Simulation summary

Within HSE06 with a spin-orbit shift, monolayer TeO2 stacked on monolayer Bi2Se3 is found to have a calculated energy gap of Bi2Se3 of 0.792 eV and a calculated energy gap of TeO2 of 3.665 eV.